Relaxed structures from a DFT study of a Si vacancy near the interface of Al2O3 on Si(001)

They can include metastable forms and reference structures, such as a clean host or a free molecule. Learned potentials proposed many of the starting structures, and made any amorphous part.

A periodic cell (Al54H4O93Si103, charge +1, net moment 1 μB), relaxed in r2SCAN:
254
Lattice="10.8885 0 0 0 10.8885 0 0.0498 0.3116 31.9149" pbc="T T T"
O 9.715 1.782 0.067
O 3.912 7.052 0.057
O 1.105 4.156 0.339
Si 5.014 5.909 0.487
Si 5.984 10.354 0.464
Si 8.283 2.589 0.615
Si 7.799 8.755 0.572
Si 10.653 0.508 0.711
Si 10.846 5.305 0.741
Si 2.95 8.215 0.71
Si 2.399 3.211 0.79
Si 6.721 7.058 1.722
Si 6.821 1.255 1.826
Si 1.312 6.943 1.851
Si 9.497 9.71 1.877
Si 1.386 1.534 2.04
Si 4.065 4.331 1.96
Si 4.292 9.607 1.976
Si 9.145 4.204 2.235
Si 5.527 2.821 3.087
Si 0.038 8.346 3.196
Si 2.872 0.139 3.251
Si 8.207 0.126 3.347
Si 2.704 5.655 3.315
Si 10.826 2.876 3.38
Si 5.58 8.251 3.394
Si 7.173 4.151 4.211
Si 4.195 1.545 4.581
Si 1.389 4.238 4.649
Si 9.636 7.023 4.63
Si 1.478 9.645 4.562
Si 9.606 1.431 4.715
Si 4.163 6.909 4.656
Si 6.908 9.64 4.717
Si 5.714 5.517 5.761
Si 2.816 2.874 5.948
Si 8.249 2.873 5.932
Si 0.146 0.089 5.979
Si 5.518 0.165 5.982
Si 0.061 5.616 5.987
Si 2.815 8.3 5.979
Si 8.282 8.297 6.035
Si 4.274 4.227 7.21
Si 1.466 1.499 7.323
Si 6.891 1.528 7.325
Si 9.591 4.233 7.318
Si 6.898 6.893 7.297
Si 1.459 6.956 7.343
Si 4.155 9.678 7.33
Si 9.665 9.667 7.353
Si 2.892 5.576 8.618
Si 2.798 0.132 8.705
Si 8.287 0.161 8.673
Si 0.08 2.858 8.67
Si 5.527 2.883 8.672
Si 8.25 5.576 8.702
Si 0.108 8.309 8.715
Si 5.531 8.286 8.655
Si 4.168 1.509 10.014
Si 1.484 4.226 9.977
Si 4.187 6.936 10.046
Si 9.612 6.966 10.04
Si 6.916 9.66 10.001
Si 9.617 1.511 10.077
Si 6.888 4.222 10.055
Si 1.437 9.672 10.088
Si 5.569 0.166 11.342
Si 0.112 5.599 11.339
Si 2.79 2.842 11.37
Si 8.218 2.855 11.435
Si 5.576 5.605 11.434
Si 2.807 8.283 11.411
Si 8.255 8.317 11.421
Si 0.067 0.136 11.469
Si 4.197 4.173 12.684
Si 9.594 4.287 12.687
Si 4.225 9.683 12.658
Si 1.441 1.519 12.794
Si 6.867 1.474 12.821
Si 1.421 6.925 12.767
Si 6.942 6.964 12.838
Si 9.553 9.68 12.841
Si 2.853 5.511 14.011
Si 2.891 10.989 14.049
Si 10.875 2.933 14.056
Si 5.564 8.417 14.1
Si 5.481 2.853 14.16
Si 8.318 5.569 14.211
Si 0.022 8.266 14.154
Si 8.179 0.141 14.275
Si 4.184 6.965 15.255
Si 1.467 9.669 15.347
Si 1.469 4.183 15.364
Si 9.523 1.652 15.519
Si 6.869 4.19 15.516
Si 4.122 1.472 15.554
Si 9.625 6.943 15.676
Si 6.79 9.683 15.716
Si 0.483 0.59 16.409
Si 2.175 2.276 16.578
Si 5.722 5.892 16.64
Si 2.697 8.135 16.612
Si 0.539 5.8 16.759
Si 7.996 8.1 17.032
Si 5.603 0.432 17.101
Si 7.972 2.725 17.05
O 1.598 7.011 17.14
O 6.879 6.9 17.276
O 6.974 1.386 17.508
H 0.162 0.29 17.833
H 4.941 5.327 17.756
O 3.607 8.726 17.791
O 2.199 2.35 18.237
O 0.434 5.04 18.203
O 8.535 8.753 18.398
O 8.295 3.355 18.476
O 5.191 0.382 18.731
Al 1.614 0.849 19.294
Al 1.059 3.627 19.255
O 1.503 10.025 19.279
Al 7.023 0.891 19.42
Al 3.741 8.267 19.453
O 8.783 0.616 19.603
O 2.498 4.671 19.596
O 5.445 7.622 19.582
O 0.342 2.05 19.682
O 5.409 4.705 19.828
Al 1.164 6.048 19.766
O 7.918 5.621 19.862
Al 8.649 9.641 19.938
Al 6.254 6.159 20.038
O 2.254 7.474 19.995
O 10.693 7.208 20.1
Al 7.634 3.784 20.153
O 6.581 2.304 20.318
O 6.906 10.166 20.311
Al 4.436 0.204 20.425
Al 0.86 8.782 20.361
O 2.891 1.048 20.516
Al 9.829 1.606 20.634
Al 3.899 4.43 20.584
O 0.275 4.677 20.579
Al 9.118 6.64 20.709
O 4.289 9.396 20.702
O 10.174 9.634 20.808
Al 6.032 8.707 20.975
O 8.078 8.117 21.09
O 9.067 3.138 21.167
O 4.131 3.035 21.63
O 6.097 6.635 21.784
O 5.23 0.734 21.926
O 3.4 5.497 22.014
O 10.605 0.935 22.053
Al 2.811 1.909 22.066
Al 5.846 2.507 22.07
O 6.926 4.066 22.059
Al 10.428 4.446 22.149
O 1.376 9.205 22.118
O 9.077 5.698 22.237
O 1.529 3.124 22.393
Al 10.642 10.036 22.524
O 6.22 9.143 22.743
Al 4.646 6.475 22.756
O 7.356 1.68 22.923
Al 8.198 8.454 22.898
Al 6.667 10.937 22.922
Al 8.321 3.126 22.983
Al 2.164 4.657 22.993
O 0.709 5.616 23.061
Al 7.217 5.582 23.107
O 9.988 8.307 23.184
O 2.163 0.894 23.332
O 3.973 7.971 23.266
O 8.352 10.228 23.264
O 10.066 3.181 23.45
Al 2.414 8.765 23.426
Al 0.424 1.82 23.51
O 5.267 2.744 23.97
O 5.481 5.577 23.988
Al 10.891 6.997 23.96
O 7.652 7.154 23.966
O 7.947 4.356 24.32
Al 4.969 9.185 24.279
O 10.759 10.81 24.256
O 2.962 4.176 24.474
O 5.724 10.832 24.505
O 1.448 7.845 24.597
Al 4.74 4.219 24.719
O 3.186 9.762 24.731
Al 9.138 10.49 24.851
Al 2.122 0.436 25.085
Al 5.059 1.427 25.087
O 1.019 2.06 25.299
O 10.251 6.165 25.379
Al 8.861 5.074 25.604
O 5.697 8.291 25.643
O 3.427 1.571 25.68
Al 7.39 7.689 25.653
O 8.549 9.053 25.715
Al 2.308 3.137 25.858
O 8.551 0.621 26.194
Al 1.974 8.453 26.221
O 4.492 4.355 26.496
O 7.721 6.115 26.459
O 1.423 10.237 26.461
O 5.853 2.014 26.567
O 1.813 4.884 26.679
O 3.444 7.442 26.749
O 9.851 4.248 26.842
Al 0.238 5.776 26.965
Al 3.399 5.715 27.066
Al 7.338 1.377 27.179
O 0.768 7.547 27.224
Al 5.165 8.118 27.406
Al 8.212 9.761 27.373
O 2.747 2.87 27.712
Al 4.714 2.862 27.687
O 7.222 8.302 27.685
Al 0.385 10.892 27.754
Al 9.63 2.998 28.012
O 9.918 9.749 27.984
O 7.926 2.65 28.195
O 5.626 6.547 28.248
Al 7.589 6.605 28.185
O 7.027 10.892 28.214
O 10.597 1.555 28.341
O 4.641 9.43 28.361
Al 10.612 8.161 28.532
O 9.39 6.931 28.612
Al 1.866 4.235 28.742
O 4.409 1.355 28.8
O 0.459 5.285 28.752
O 3.299 5.289 28.839
Al 2.679 1.568 28.963
O 5.58 3.769 28.969
O 1.76 10.969 28.971
Al 5.424 10.75 29.098
O 7.916 5.232 29.299
Al 4.98 5.396 29.396
Al 7.26 3.641 29.557
O 9.845 3.533 29.703
Al 9.753 5.43 29.685
O 1.614 2.768 29.847
O 0.5 8.615 29.958
Al 10.842 2.142 30.183
Al 1.337 9.99 30.416
O 5.684 10.866 30.824
O 5.499 5.56 31.013
O 0.345 0.514 31.056
H 8.277 8.688 31.11
O 7.497 3.204 31.201
O 10.068 5.933 31.327
H 3.175 2.988 31.528
O 2.533 9.653 31.572

A periodic cell (Al54H4O93Si103, charge +2), relaxed in HSE06:
254
Lattice="10.8885 0 0 0 10.8885 0 0.0498 0.3116 31.9149" pbc="T T T"
O 3.657 7.035 0
O 9.573 1.791 0.279
O 1.05 4.168 0.432
Si 4.832 5.977 0.426
Si 5.93 10.367 0.474
Si 7.832 8.835 0.569
Si 10.597 0.583 0.722
Si 8.178 2.613 0.676
Si 2.797 8.231 0.733
Si 2.353 3.231 0.836
Si 10.77 5.293 0.777
Si 6.382 7.41 1.587
Si 6.725 1.28 1.879
Si 1.222 6.934 1.905
Si 9.484 9.765 1.922
Si 4.029 4.374 1.974
Si 4.223 9.584 1.968
Si 1.346 1.552 2.075
Si 9.082 4.201 2.313
Si 5.47 2.861 3.135
Si 0.004 8.385 3.227
Si 2.836 0.153 3.263
Si 2.656 5.671 3.339
Si 8.17 0.173 3.366
Si 10.78 2.886 3.415
Si 5.489 8.325 3.499
Si 7.139 4.154 4.271
Si 4.152 1.559 4.614
Si 1.475 9.661 4.613
Si 1.368 4.233 4.671
Si 4.112 6.895 4.701
Si 6.884 9.7 4.749
Si 9.578 1.44 4.757
Si 9.776 7.197 4.88
Si 5.676 5.512 5.794
Si 0.119 0.096 6.006
Si 5.481 0.195 6.02
Si 2.775 2.872 5.983
Si 8.214 2.872 5.969
Si 2.792 8.303 6.023
Si 0.061 5.575 6.064
Si 8.174 8.313 6.1
Si 4.247 4.214 7.24
Si 1.437 1.499 7.362
Si 6.863 1.533 7.368
Si 9.549 4.219 7.372
Si 6.84 6.871 7.358
Si 1.451 6.971 7.404
Si 4.135 9.686 7.365
Si 9.668 9.658 7.386
Si 2.874 5.561 8.65
Si 2.772 0.132 8.731
Si 8.256 0.148 8.693
Si 0.053 2.851 8.703
Si 5.501 2.884 8.707
Si 8.223 5.575 8.742
Si 5.496 8.289 8.693
Si 0.081 8.3 8.76
Si 4.148 1.503 10.041
Si 1.463 4.216 10.005
Si 6.899 9.648 10.031
Si 9.602 1.493 10.101
Si 6.863 4.216 10.088
Si 4.161 6.931 10.078
Si 9.589 6.957 10.077
Si 1.422 9.671 10.12
Si 5.555 0.163 11.355
Si 2.772 2.835 11.388
Si 8.2 2.841 11.445
Si 0.098 5.593 11.357
Si 2.785 8.277 11.431
Si 8.237 8.311 11.445
Si 0.053 0.13 11.491
Si 5.559 5.605 11.454
Si 4.183 4.166 12.694
Si 9.583 4.274 12.693
Si 4.217 9.674 12.668
Si 1.433 1.51 12.815
Si 6.855 1.466 12.836
Si 1.408 6.917 12.787
Si 6.929 6.958 12.859
Si 9.544 9.67 12.858
Si 2.846 5.505 14.012
Si 10.868 2.927 14.057
Si 5.554 8.411 14.104
Si 2.889 10.982 14.054
Si 5.474 2.851 14.158
Si 8.312 5.56 14.21
Si 10.901 8.26 14.162
Si 8.174 11.022 14.274
Si 4.178 6.956 15.259
Si 1.468 9.659 15.349
Si 1.46 4.18 15.36
Si 9.521 1.644 15.513
Si 6.866 4.184 15.512
Si 4.125 1.467 15.551
Si 9.622 6.932 15.679
Si 6.791 9.676 15.713
Si 0.489 0.59 16.39
Si 2.175 2.273 16.557
Si 5.728 5.888 16.632
Si 2.695 8.123 16.608
Si 0.537 5.793 16.758
Si 7.978 2.719 17.032
Si 7.998 8.095 17.02
Si 5.623 0.43 17.083
O 1.588 7.009 17.128
O 6.881 6.9 17.26
O 6.994 1.377 17.486
H 0.175 0.294 17.815
H 4.956 5.319 17.752
O 3.61 8.704 17.785
O 2.192 2.345 18.214
O 0.453 5.033 18.202
O 8.541 8.753 18.38
O 8.303 3.348 18.454
O 5.223 0.373 18.71
Al 1.083 3.619 19.249
Al 1.632 0.844 19.284
O 1.506 10.025 19.276
Al 7.05 0.887 19.399
Al 3.751 8.26 19.446
O 8.806 0.607 19.591
O 2.519 4.662 19.59
O 5.452 7.608 19.596
O 0.37 2.042 19.69
O 5.426 4.7 19.817
O 7.936 5.61 19.848
Al 1.182 6.039 19.754
Al 8.668 9.634 19.922
Al 6.274 6.149 20.036
O 2.265 7.468 19.987
Al 7.654 3.775 20.131
O 10.709 7.195 20.087
O 6.603 2.296 20.299
Al 0.873 8.772 20.347
O 6.929 10.168 20.302
Al 4.47 0.205 20.397
O 2.928 1.05 20.484
Al 9.849 1.595 20.625
Al 3.921 4.422 20.573
O 0.308 4.666 20.578
Al 9.133 6.635 20.688
O 4.31 9.401 20.677
O 10.187 9.62 20.803
Al 6.048 8.715 20.952
O 9.085 3.129 21.146
O 8.092 8.108 21.069
O 4.159 3.029 21.619
O 6.133 6.609 21.782
O 5.249 0.731 21.909
Al 2.85 1.89 22.042
Al 5.875 2.498 22.045
O 6.951 4.052 22.044
O 3.427 5.484 22.012
O 10.611 0.92 22.051
Al 10.442 4.45 22.134
O 1.39 9.18 22.108
O 9.096 5.697 22.218
O 1.572 3.101 22.399
Al 10.667 10.021 22.514
Al 4.677 6.463 22.741
O 6.237 9.133 22.722
O 7.377 1.671 22.906
Al 8.22 8.443 22.872
Al 6.686 10.928 22.896
Al 8.344 3.118 22.953
Al 2.188 4.644 22.98
O 0.731 5.601 23.055
Al 7.242 5.574 23.08
O 10.006 8.297 23.176
O 2.182 0.865 23.291
O 4.001 7.957 23.252
O 8.365 10.212 23.255
O 10.092 3.176 23.42
Al 2.438 8.742 23.403
Al 0.46 1.824 23.468
Al 10.917 6.99 23.94
O 7.677 7.146 23.948
O 5.293 2.739 23.956
O 5.509 5.573 23.98
O 7.981 4.355 24.297
Al 4.995 9.172 24.255
O 10.788 10.779 24.253
O 2.988 4.183 24.477
O 5.742 10.819 24.48
O 1.477 7.826 24.584
Al 4.772 4.213 24.694
O 3.202 9.736 24.713
Al 9.162 10.463 24.828
Al 2.139 0.41 25.035
Al 5.087 1.416 25.055
O 1.049 2.038 25.263
O 10.29 6.166 25.37
O 3.451 1.542 25.628
Al 8.889 5.088 25.57
Al 7.417 7.686 25.625
O 5.732 8.298 25.636
O 8.585 9.033 25.704
Al 2.353 3.09 25.808
O 8.559 0.578 26.195
Al 2.015 8.443 26.194
O 7.76 6.125 26.443
O 5.879 2.001 26.547
O 4.549 4.363 26.475
O 1.478 10.227 26.454
O 1.836 4.864 26.699
O 3.483 7.435 26.73
O 9.858 4.266 26.83
Al 3.437 5.709 27.018
Al 0.255 5.781 26.955
Al 7.354 1.356 27.17
O 0.808 7.545 27.228
Al 8.243 9.762 27.343
Al 5.212 8.116 27.395
O 2.822 2.853 27.65
Al 4.768 2.878 27.66
O 7.261 8.306 27.685
Al 0.414 10.89 27.693
Al 9.631 3.014 27.98
O 9.954 9.758 27.959
O 10.655 1.585 28.23
O 7.945 2.627 28.197
O 5.684 6.548 28.236
Al 7.634 6.604 28.164
O 7.058 10.884 28.223
O 4.678 9.407 28.376
Al 10.639 8.169 28.517
Al 1.913 4.247 28.637
O 9.428 6.929 28.622
O 0.476 5.26 28.745
O 4.465 1.348 28.784
O 3.341 5.291 28.791
Al 2.745 1.562 28.897
O 5.613 3.774 28.973
O 1.738 11.015 28.991
Al 5.459 10.735 29.087
O 7.965 5.21 29.274
Al 5.007 5.404 29.358
Al 7.292 3.63 29.557
O 9.881 3.474 29.704
Al 9.786 5.415 29.677
O 1.708 2.787 29.774
Al 0.084 2.122 29.992
O 0.473 8.66 29.965
Al 1.262 10.055 30.428
O 5.666 10.847 30.834
O 0.258 0.619 31.044
O 5.428 5.643 31
H 8.246 8.73 31.107
O 7.468 3.26 31.231
O 10.035 5.902 31.343
H 3.088 3.012 31.555
O 2.361 9.736 31.687

A periodic cell (Al54H4O93Si103, charge +1, net moment 1 μB), relaxed in HSE06:
254
Lattice="10.8885 0 0 0 10.8885 0 0.0498 0.3116 31.9149" pbc="T T T"
O 3.727 7.007 0.007
O 9.686 1.781 0.102
O 1.075 4.158 0.399
Si 4.888 5.939 0.442
Si 5.958 10.34 0.474
Si 8.262 2.58 0.626
Si 7.864 8.816 0.572
Si 10.646 0.535 0.714
Si 2.849 8.198 0.727
Si 2.377 3.225 0.818
Si 10.799 5.29 0.77
Si 6.444 7.367 1.603
Si 6.805 1.249 1.843
Si 1.253 6.93 1.895
Si 9.521 9.74 1.928
Si 4.06 4.344 1.973
Si 4.252 9.571 1.969
Si 1.379 1.537 2.06
Si 9.129 4.168 2.266
Si 5.522 2.824 3.103
Si 2.859 0.135 3.262
Si 2.685 5.655 3.329
Si 0.022 8.345 3.25
Si 8.201 0.144 3.37
Si 10.816 2.869 3.4
Si 5.526 8.312 3.493
Si 7.182 4.144 4.224
Si 4.19 1.541 4.593
Si 1.483 9.641 4.591
Si 9.611 1.429 4.746
Si 1.384 4.231 4.668
Si 4.14 6.887 4.69
Si 9.628 7.016 4.68
Si 6.924 9.67 4.763
Si 5.72 5.512 5.77
Si 8.251 2.876 5.947
Si 0.148 0.086 6.001
Si 5.517 0.181 6.009
Si 2.812 2.869 5.96
Si 0.07 5.614 6.013
Si 2.814 8.298 6.008
Si 8.277 8.299 6.071
Si 4.279 4.221 7.218
Si 1.469 1.497 7.343
Si 6.895 1.537 7.349
Si 9.596 4.231 7.337
Si 6.891 6.89 7.318
Si 1.463 6.953 7.372
Si 4.159 9.679 7.351
Si 9.672 9.665 7.379
Si 2.901 5.573 8.628
Si 2.801 0.132 8.717
Si 8.293 0.164 8.686
Si 0.083 2.857 8.681
Si 5.53 2.888 8.687
Si 8.254 5.576 8.711
Si 0.111 8.307 8.734
Si 5.532 8.286 8.669
Si 4.175 1.507 10.026
Si 1.493 4.222 9.985
Si 6.926 9.657 10.011
Si 9.626 1.51 10.091
Si 6.894 4.224 10.067
Si 4.193 6.933 10.06
Si 9.617 6.962 10.052
Si 1.445 9.671 10.103
Si 5.579 0.166 11.342
Si 0.123 5.597 11.339
Si 2.797 2.84 11.374
Si 8.226 2.855 11.436
Si 5.587 5.609 11.438
Si 2.814 8.282 11.415
Si 8.262 8.315 11.425
Si 0.077 0.136 11.474
Si 4.207 4.174 12.683
Si 9.606 4.287 12.684
Si 4.238 9.681 12.658
Si 1.452 1.517 12.803
Si 6.877 1.475 12.823
Si 1.431 6.922 12.771
Si 6.953 6.964 12.844
Si 9.565 9.677 12.842
Si 10.885 2.933 14.048
Si 2.866 5.511 14.002
Si 2.908 10.989 14.044
Si 0.033 8.266 14.147
Si 5.574 8.415 14.094
Si 5.495 2.857 14.15
Si 8.335 5.57 14.202
Si 8.193 0.141 14.263
Si 4.197 6.962 15.254
Si 1.487 9.664 15.337
Si 1.475 4.189 15.353
Si 4.137 1.478 15.545
Si 9.537 1.651 15.509
Si 6.887 4.192 15.506
Si 9.638 6.944 15.671
Si 6.806 9.684 15.703
Si 0.508 0.595 16.378
Si 2.186 2.282 16.553
Si 5.747 5.894 16.628
Si 2.709 8.127 16.6
Si 0.549 5.801 16.749
Si 7.989 2.723 17.031
Si 8.011 8.105 17.014
Si 5.628 0.436 17.074
O 1.603 7.011 17.125
O 6.892 6.912 17.262
O 6.997 1.383 17.489
H 0.199 0.3 17.806
H 4.982 5.322 17.752
O 3.606 8.709 17.792
O 2.181 2.353 18.214
O 0.453 5.045 18.198
O 8.545 8.757 18.383
O 8.303 3.344 18.462
O 5.219 0.385 18.706
Al 1.067 3.622 19.244
Al 1.617 0.848 19.276
O 1.489 10.028 19.29
Al 7.04 0.892 19.395
Al 3.732 8.261 19.451
O 8.795 0.607 19.597
O 2.498 4.662 19.609
O 5.431 7.601 19.618
O 0.355 2.046 19.689
O 5.401 4.698 19.83
Al 1.161 6.04 19.756
O 7.916 5.604 19.86
Al 8.654 9.634 19.923
O 2.246 7.47 19.995
Al 7.647 3.769 20.134
Al 6.254 6.142 20.058
O 10.69 7.196 20.098
O 6.591 2.296 20.304
O 6.917 10.168 20.296
Al 4.457 0.217 20.39
Al 0.855 8.773 20.356
O 2.91 1.055 20.485
Al 9.838 1.595 20.627
Al 3.9 4.421 20.59
O 0.276 4.667 20.571
Al 9.115 6.63 20.698
O 4.294 9.412 20.671
O 10.167 9.617 20.813
Al 6.028 8.728 20.95
O 8.07 8.103 21.076
O 9.071 3.125 21.157
O 4.138 3.025 21.634
O 6.116 6.588 21.805
O 5.236 0.729 21.907
Al 2.822 1.889 22.048
O 3.407 5.482 22.027
O 10.6 0.919 22.052
Al 5.858 2.495 22.054
O 6.934 4.045 22.056
Al 10.425 4.44 22.135
O 1.369 9.183 22.118
O 9.08 5.691 22.228
O 1.544 3.102 22.395
Al 10.644 10.02 22.521
O 6.212 9.132 22.722
Al 4.658 6.458 22.76
O 7.358 1.667 22.916
Al 8.196 8.437 22.879
Al 6.663 10.926 22.906
Al 8.325 3.114 22.965
Al 2.165 4.638 22.99
O 0.711 5.597 23.056
Al 7.22 5.567 23.095
O 9.983 8.294 23.184
O 2.164 0.871 23.31
O 3.977 7.957 23.257
O 8.339 10.207 23.265
O 10.072 3.17 23.429
Al 2.413 8.74 23.416
Al 0.436 1.816 23.485
Al 10.891 6.981 23.947
O 5.272 2.73 23.972
O 5.482 5.563 24.002
O 7.652 7.143 23.958
O 7.961 4.348 24.308
Al 4.968 9.17 24.263
O 10.758 10.787 24.253
O 2.96 4.168 24.482
O 5.711 10.817 24.484
O 1.45 7.822 24.588
Al 4.741 4.201 24.712
O 3.176 9.735 24.724
Al 9.137 10.46 24.84
Al 2.112 0.414 25.06
Al 5.058 1.411 25.075
O 1.026 2.04 25.279
O 10.267 6.15 25.374
Al 8.87 5.071 25.587
Al 7.392 7.679 25.638
O 5.702 8.289 25.636
O 3.425 1.544 25.657
O 8.559 9.029 25.712
Al 2.324 3.1 25.84
O 8.534 0.577 26.198
Al 1.981 8.438 26.204
O 7.737 6.113 26.449
O 4.502 4.337 26.491
O 1.431 10.222 26.458
O 5.847 1.984 26.569
O 1.816 4.855 26.701
O 3.45 7.424 26.74
O 9.849 4.244 26.834
Al 0.239 5.765 26.96
Al 3.409 5.697 27.051
Al 7.334 1.353 27.181
O 0.777 7.532 27.22
Al 5.177 8.107 27.397
Al 8.217 9.753 27.356
O 2.772 2.844 27.692
Al 4.726 2.851 27.686
O 7.228 8.294 27.68
Al 0.39 10.88 27.738
Al 9.629 2.994 27.998
O 9.924 9.741 27.971
O 7.93 2.632 28.187
O 5.641 6.533 28.23
Al 7.603 6.597 28.17
O 7.033 10.877 28.227
O 10.607 1.553 28.314
O 4.655 9.408 28.367
Al 10.617 8.154 28.517
O 9.398 6.924 28.619
Al 1.874 4.228 28.692
O 0.457 5.268 28.748
O 4.418 1.341 28.812
O 3.313 5.271 28.82
Al 2.69 1.558 28.947
O 5.595 3.758 28.973
O 1.75 10.972 28.977
Al 5.43 10.73 29.099
O 7.926 5.221 29.288
Al 4.991 5.387 29.373
Al 7.28 3.628 29.554
O 9.841 3.51 29.696
Al 9.761 5.421 29.684
O 1.629 2.768 29.816
O 0.488 8.626 29.946
Al 10.867 2.132 30.134
Al 1.305 10.004 30.418
O 5.677 10.826 30.834
O 5.462 5.608 31
O 0.319 0.538 31.052
H 8.28 8.706 31.111
O 7.491 3.215 31.209
O 10.053 5.908 31.337
H 3.124 3.014 31.536
O 2.441 9.678 31.635
